Computed values

Rh growth on Rh(111) by thermal ALD, half-cycle A: RhH(PF3)4, half-cycle B: CH3OH, doses: 10 Pa for 2 s then 100 Pa for 10 s, with 5 s purges
functional: a mean-field microkinetic model on rev-vdW-DF2 (worse than guessing on published processes)
remark: this model missed its lab check; no growth of Rh, with solid Rh2P favoured; that may be false, as this functional puts deposition too far uphill; the precursor alone deposits more if its residues can form a compound; not yet steady
net Rh loading per cycle at T = 300 °C: 0.062 atoms/nm²